formula & space group & system & functional & remark & defect formation enthalpy ΔH$_f$ [eV] \\
\hline
TaNbFe$_2$B$_2$ & Amm2 & neutral boron monovacancy ($\mathrm{V_{B}}$) (site 1 of 2), 30-atom cell, from the pure elements & PBEsol & - & 2.9 \\
Cd2Hg2Se3Te & P3m1 & neutral Hg-on-Cd antisite (next to 1 Se and 3 Te), 32-atom cell, from the pure elements & r2SCAN & - & 0.8 \\
HgZnSSe & Pm & neutral sulfur monovacancy ($\mathrm{V_{S}}$) (next to 3 Hg and 1 Zn), 32-atom cell, from the pure elements & PET-OMAD-S (machine-learned potential) & - & 1.3 \\
In$_2$Ga$_3$Al$_2$Sb$_7$ & Imm2 & neutral aluminum-on-antimony antisite ($\mathrm{Al_{Sb}}$) (site 5 of 7), 28-atom cell, from the pure elements & HSE06 & doubtful: it includes the strain energy of another functional's geometry & 2.1 \\